{"formula": "Ti₂InN", "sg": "R3̄m", "case": "(112̄0) slab, 4.6-Å-thick slab", "experiment": "bulk Ti2InN (Cr2AlC type, P63/mmc): band gap 0 eV (a metal, no gap)", "xc": "HSE06", "calculated electronic band gap [eV]": 0.00}
{"formula": "La₄ZnCd₂HgSi₄", "sg": "C2", "xc": "TM", "average DOS within approximately ±0.4 eV of the Fermi level [states/eV per atom]": 0.604}